DFT results

Task: estimate the HSE06 hybrid DFT result for AlFeMn2 (space group F-43m).
Answer: mean atomic volume 15.2 A^3/atom

Task: estimate the r2SCAN meta-GGA result for ScSO (space group Cm).
Answer: mean atomic volume 15.5 A^3/atom

Task: estimate the r2SCAN meta-GGA result for InTlCs2Te2 (space group Pm).
Answer: mean atomic volume 45.8 A^3/atom

Task: estimate the N12 result for B2NP (space group P3m1).
Answer: mean atomic volume 8.5 A^3/atom

Q: What does r²SCAN+D3(BJ)-ATM give for NbWSiN (space group Pmm2)?
A: The mean atomic volume is 13.1 A^3/atom.

Task: estimate the OFR2 result for CrReB2 (space group Amm2).
Answer: mean atomic volume 9.1 A^3/atom

Task: estimate the MACE-MPA-0 (machine-learned potential) result for SnCdCuAgTe4 (space group I-4).
Answer: mean atomic volume 33.1 A^3/atom

Task: estimate the SevenNet-l3i5 (machine-learned potential) result for SrTeF6 (space group C2/m) (remark: doubtful).
Answer: mean atomic volume 23.4 A^3/atom